Relaxed structures from a DFT study of Co on Al's site in In3AlAs4 (P-43m)

They can include metastable forms and reference structures, such as a clean host or a free molecule. Learned potentials proposed many of the starting structures, and made any amorphous part.

A periodic cell (Al5As24CoIn18, charge +1, net moment 3 μB), relaxed in DD-RSH-CAM with forces of up to 0.18 eV/Å left:
48
Lattice="-5.9727 -5.9727 5.9727 -5.9727 5.9727 5.9727 -5.9727 0 -11.9455" pbc="T T T"
As -7.428 -1.415 -10.483
As -7.412 1.417 -7.409
In -8.956 -3.015 -5.966
Al -5.982 -0.005 -5.981
In -8.952 2.993 -6.001
As -4.569 1.445 -4.568
As -10.52 1.457 -4.557
As -10.508 -4.551 -4.511
As -7.406 -1.425 -4.549
In -11.935 -3.009 -2.986
In -14.898 -0.049 -3.009
In -8.971 0.005 -3.005
In -3.01 0.028 -3.015
In -11.933 2.999 -2.977
As -16.472 -1.407 -1.439
As -10.526 -1.411 -1.435
As -4.543 -1.413 -1.436
As -13.374 1.425 -1.436
As -7.401 1.429 -1.439
As -10.503 4.564 -1.423
In -8.967 -2.979 -0.005
Al -11.937 0.007 0.009
Al -5.982 -0.005 -0.008
Co -0.003 -0.001 -0.002
In -8.947 2.977 0
As -13.379 -1.408 1.426
As -7.408 -1.416 1.43
As -10.508 1.437 1.434
As -4.56 1.421 1.428
As -7.398 4.57 1.431
In -11.952 -2.981 2.98
In -5.995 -3.009 2.981
In -14.906 0.028 3.005
In -8.947 0.009 3.004
In -3.022 -0.031 3.002
In -11.938 2.988 2.984
In -5.952 3 2.976
As -7.433 -4.552 4.528
As -10.522 -1.414 4.55
As -4.575 -1.448 4.571
As -13.356 1.452 4.564
As -7.39 1.463 4.552
In -8.972 -3.016 5.952
Al -11.939 0.01 5.976
Al -5.976 0.016 5.975
In -8.962 3 5.977
As -7.382 -1.445 7.371
As -10.505 1.425 7.421

A periodic cell (Al5As24CoIn18, charge +1, net moment 5 μB), relaxed in DD-RSH-CAM:
48
Lattice="-5.9727 -5.9727 5.9727 -5.9727 5.9727 5.9727 -5.9727 0 -11.9455" pbc="T T T"
As -10.528 -1.429 -7.386
As -7.378 1.41 -7.421
Al -5.956 -0.009 -5.984
In -8.955 2.967 -6.019
In -8.948 -2.97 -5.939
As -4.547 1.436 -4.56
As -10.483 -4.504 -4.51
As -7.371 -1.403 -4.531
As -10.515 1.437 -4.547
In -11.921 -2.967 -2.983
In -14.916 -0.016 -2.983
In -8.961 0.005 -2.994
In -2.988 0.014 -2.987
In -11.964 2.973 -2.985
In -5.977 2.977 -3.005
As -10.513 -1.395 -1.407
As -4.536 -1.424 -1.422
As -13.383 1.426 -1.407
As -7.398 1.438 -1.439
As -10.507 4.542 -1.437
In -8.961 -2.99 -0.004
Al -11.95 0.008 0.019
Al -5.974 0.007 -0.019
In -8.959 2.969 -0.003
As -13.384 -1.426 1.423
As -7.408 -1.399 1.407
As -1.454 -1.45 1.449
As -10.519 1.439 1.435
As -4.539 1.425 1.406
As -7.414 4.54 1.435
In -5.994 -2.971 2.98
In -14.932 0.014 2.982
In -8.96 0.002 2.99
In -3.003 -0.016 2.979
In -11.94 2.977 3
In -5.949 2.978 2.984
As -7.436 -4.507 4.51
As -10.548 -1.404 4.531
As -7.405 1.436 4.542
As -13.37 1.437 4.556
In -8.97 -2.971 5.934
Co -5.975 -5.952 5.977
Al -11.967 -0.011 5.981
Al -5.975 0.016 5.972
In -8.967 2.962 6.011
As -7.394 -1.429 7.386
As -10.545 1.407 7.417
As -10.501 -1.439 10.501
